Ti2FeRu [Fm-3m, #225]; r2SCAN; magnetic moment per atom 0.00 μB/atom
Ti4NbCN4 [R3m, #160]; PBEsol; magnetic moment per atom 0.00 μB/atom